{"formula": "monoclinic Ga3In3SbAs5", "sg": "Cm, no. 8", "xc": "optB88-vdW", "remark": "doubtful: it includes the strain energy of another functional's geometry", "mixing energy relative to InGaSb2 and InGaAs2 in the R3m structure [meV/atom]": -4.812}